DFT results

GGA-PBEsol predicts that the (11-20) surface of MgPt2Zn2Ga2 (space group R-3m) (4.3 Å film) has a D(E) averaged from about 0.2 eV below to about 0.2 eV above E_F of 0.476 states/eV per atom. r2SCAN+SOC gives the (110) surface plane of tetragonal Ta5Nb4Pt intermetallic (space group No. 123) (9.3 Å thick film) a D(E) averaged from about 0.2 eV below to about 0.2 eV above E_F of 1.012 states/eV per atom. r2SCAN+SOC predicts that the (100) surface plane of tetragonal calcium rhodium germanide (CaRh2Ge2) (space group No. 129) (6.3 Å thick film) has a D(E) averaged from about 0.2 eV below to about 0.2 eV above E_F of 0.507 states/eV per atom. vdW-DF2 gives the (100) surface plane of tetragonal La2Pt2Au intermetallic (space group No. 127) (11.5 Å thick film) (remark: doubtful) a D(E) averaged from about 0.2 eV below to about 0.2 eV above E_F of 0.657 states/eV per atom. vdW-DF2 predicts that the (110) surface of Co2CuAl2 (space group I4/mmm) (6.0 Å film) has a D(E) averaged from about 0.2 eV below to about 0.2 eV above E_F of 0.809 states/eV per atom, a spin polarisation in the vicinity of the Fermi level of -45.22 % and a maximum local spin moment of 1.261 Bohr magnetons. HSE12s predicts that a (110) film of Ta4WRu (about 9 Å thick, with Os for the outermost Ru) has a D(E) averaged from about 0.2 eV below to about 0.2 eV above E_F of 0.537 states/eV per atom. r2SCAN+SOC gives the (001) surface plane of monoclinic AgInSn3 intermetallic (space group No. 12) (17.4 Å thick film) a D(E) averaged from about 0.2 eV below to about 0.2 eV above E_F of 0.440 states/eV per atom. r²SCAN predicts that the (100) surface plane of tetragonal AgCu7 intermetallic (space group No. 139) (3.7 Å thick film) (remark: doubtful) has a D(E) averaged from about 0.2 eV below to about 0.2 eV above E_F of 0.182 states/eV per atom. GGA-PBEsol predicts that V2Fe3Al (space group P4/mmm) has a D(E) averaged from about 0.2 eV below to about 0.2 eV above E_F of 0.837 states/eV per atom, a spin polarisation in the vicinity of the Fermi level of 51.46 %, a G_H of 113.2 GPa, a Young's modulus (Voigt–Reuss–Hill average) of 291.6 GPa, an elastic modulus C11 of 374.9 GPa and an elastic modulus C12 of 162.8 GPa. GGA-PBEsol predicts that the (101) surface of LaGa6 (space group P4/nbm) (11.8 Å film) has a D(E) averaged from about 0.2 eV below to about 0.2 eV above E_F of 0.349 states/eV per atom. r²SCAN predicts that the (110) surface of Y3Pd2Al (space group P4/mmm) (9.8 Å film) has a D(E) averaged from about 0.2 eV below to about 0.2 eV above E_F of 0.559 states/eV per atom. GGA-PBEsol predicts that the (010) surface plane of monoclinic yttrium gold selenide (Y6AuSe5) (space group No. 12) (12.1 Å thick film) has a D(E) averaged from about 0.2 eV below to about 0.2 eV above E_F of 0.492 states/eV per atom. GAM gives the (11-20) surface plane of trigonal LaScNi2Ga2 intermetallic (space group No. 164) (8.5 Å thick film) a D(E) averaged from about 0.2 eV below to about 0.2 eV above E_F of 1.062 states/eV per atom. r²SCAN gives the (110) surface plane of orthorhombic manganese gallium boride (MnGaB) (space group No. 65) (11.1 Å thick film) a D(E) averaged from about 0.2 eV below to about 0.2 eV above E_F of 0.367 states/eV per atom, a spin polarisation in the vicinity of the Fermi level of -1.37 % and a maximum local spin moment of 2.882 Bohr magnetons. optB88-vdW predicts that the (010) surface of Ti4TaRu (space group C2/m) (11.1 Å film) has a D(E) averaged from about 0.2 eV below to about 0.2 eV above E_F of 1.315 states/eV per atom. r²SCAN predicts that the (11-20) surface plane of trigonal TiTaW intermetallic (space group No. 156) (4.5 Å thick film) has a D(E) averaged from about 0.2 eV below to about 0.2 eV above E_F of 1.510 states/eV per atom. HISS predicts that the (101) surface plane of tetragonal TaNb9 intermetallic (space group No. 123) (12.8 Å thick film) has a D(E) averaged from about 0.2 eV below to about 0.2 eV above E_F of 0.845 states/eV per atom. r²SCAN gives the (001) surface plane of orthorhombic uranium technetium carbide (UTcC2) (space group No. 62) (5.5 Å thick film) a D(E) averaged from about 0.2 eV below to about 0.2 eV above E_F of 1.132 states/eV per atom. HSE gives the (110) surface of Mg2RhAu (space group P4/mmm) (11.4 Å film) a D(E) averaged from about 0.2 eV below to about 0.2 eV above E_F of 0.273 states/eV per atom. r²SCAN gives the (100) surface plane of orthorhombic La5IrGa2 intermetallic (space group No. 55) (11.9 Å thick film) a D(E) averaged from about 0.2 eV below to about 0.2 eV above E_F of 0.961 states/eV per atom. SG4 gives the (110) surface of YAu8Al2 (space group C2/m) (4.0 Å film) a D(E) averaged from about 0.2 eV below to about 0.2 eV above E_F of 0.348 states/eV per atom. r²SCAN gives the (010) surface plane of monoclinic yttrium hafnium nitride (Y2Hf2N3) (space group No. 12) (6.7 Å thick film) a D(E) averaged from about 0.2 eV below to about 0.2 eV above E_F of 0.452 states/eV per atom. HSE gives the (110) surface of Hf3Se (space group I-4) (15.3 Å film) a D(E) averaged from about 0.2 eV below to about 0.2 eV above E_F of 0.599 states/eV per atom. TM gives the (11-20) surface plane of hexagonal titanium palladium germanide (TiPdGe) (space group No. 186) (4.2 Å thick film) a D(E) averaged from about 0.2 eV below to about 0.2 eV above E_F of 0.800 states/eV per atom.